Calculated properties

Within r²SCAN+rVV10, the band of the antisymmetric deformation of CH3 bonded to Si (6 modes per cell) at the reacting site before the step O-SiMe3* + SiH2Cl2 → O-SiH2Cl* + SiMe3Cl (earlier: SiMe3(NMe2) binds at O-H and loses NMe2 as HNMe2) on Q³ α-cristobalite SiO2(101) surface (4.9 SiOH nm⁻²) (supercell cross-section 1.6 nm²) (remark: such values missed their lab check in r2SCAN+rVV10) is found to have an intensity-weighted harmonic frequency ΣI_iω_i/ΣI_i of 1455 cm⁻¹ and a harmonic freq. (deuterated, H → D) of 1049 cm⁻¹.

Within HISS, the O interstitial at the SiO2/Si0.5Ge0.5(001) interface (Si0.5Ge0.5 strained to Si) (1.7 Å into the Si0.5Ge0.5 from interface 1, bonded to 2 Si at charge 0, bonded to 3 Si at charge -2, Fermi level at the VBM of Si0.5Ge0.5, against O2 molecules) (remark: one site in one model; its depth differs with its charge; not checked against measurements) is found to have an E_f (q = -1) of 0.27 eV and an E_f (q = -2) of 1.03 eV.

Within harmonic transition-state theory on optB88-vdW//rev-vdW-DF2, the reaction HCOOH* → HCOO* + H* on Ru(10-15) precovered with 2.2 TMM per nm² (1.35 nm² cell, tmm: trimethylenemethane) (remark: the same calculation in rev-vdW-DF2 missed its lab check on clean surfaces' barriers; the layer rearranges into a lower form than its reference; an adsorbed state may be short-lived; the layer has a lower arrangement that the search missed; the barrier may be too high, as the path starts above the reactants' lowest state; counts from the reactant's rearranged layer; the top may be too high, as its layer is in a higher form than the reactant's; the search may have missed a lower arrangement of the layer) is found to have a log10 k_fwd (s⁻¹) at 200 °C of 8.5, a log10 k_fwd (s⁻¹) at 300 °C of 9.5 and a log10 k_fwd (s⁻¹) at 400 °C of 10.1.

Within harmonic transition-state theory on r²SCAN+rVV10//rev-vdW-DF2, the reaction TiCl4* + SiCl3* → TiCl3* + SiCl4* on Si/Ti-terminated C54-TiSi2(131) (axes a < b < c) (remark: the same calculation in rev-vdW-DF2 missed its lab check on barriers; further bonds break past the saddle) is found to have a log10 of the forward reaction rate per site in s⁻¹ at unit coverages and 200 °C of -3.4, a log10 of the forward reaction rate per site in s⁻¹ at unit coverages and 300 °C of -0.6, a log10 of the forward reaction rate per site in s⁻¹ at unit coverages and 400 °C of 1.4 and a lg(k_rev/s⁻¹) at 300 °C, site-normalised, unit coverages of 10.8.

Within ωB97M-V//ωB97X-D3(BJ), an intermediate of the gas-phase ligand exchange Ti(N(CH3)2)2Cl2 + BH3 → TiH(N(CH3)2)Cl2 + BH2N(CH3)2 (singlet, with both the old and the new bonds) (remark: not checked against measurements) is found to have a relative enthalpy at 298 K (vs. separated reactants) of -162.8 kJ/mol.

One impact of a neutral 5 eV Cl atom on Br/Si(100)-(2×1) (two Br per dimer, one on each atom) (normal incidence, aimed 0.1 Å from the highest Si atom, on a line passing 0.77 Å from an Br 2.1 Å above the top and 0.10 Å from an Si at the top, slab at 0 K, depths below the host's highest atom, negative above it) was studied in r²SCAN molecular dynamics (remark: one trajectory, not a mean), where its kinetic energy of the target slab 245.8 fs into the simulation equals 0.97 eV and its kinetic energy of the target slab 455.8 fs into the simulation equals 1.35 eV.

A Cl atom (bonded to Si; accepting 2 H bonds from O; one of 2 alike) of intact adsorbed SiCl4 on AlN(0001), with OH on three in four of the top Al atoms and H2O on the rest (coverage 1.00 per nm²) was studied in PBEsol ΔSCF on r²SCAN+rVV10 geometries (remark: not checked against measurements; the slab has an unscreened polarization field; the surface is metastable, as it has a lower form; partly dissociated, with a bond stretched by over 18%; a bond of the surface opens), where its Cl 2p3/2 XPS chemical shift referenced to the Cl atom bonded to Si in the free SiCl4 molecule equals -3.31 eV.

An O atom (bonded to 3 In and 1 Zn; 3.87 Å from the defect) at an O vacancy (charge +2; the missing O was bonded to 2 In and 1 Zn; nearest metals Zn at 2.1 Å, In at 2.5 Å, In at 2.5 Å, Zn at 2.6 Å and In at 3.4 Å) in a-In-Zn-O (cation ratio In:Zn = 5:1) was studied in LAK on r²SCAN geometries (remark: such values missed their lab check; a learned potential made the glass), where its ¹⁷O quadrupolar coupling constant C_Q equals 3.40 MHz.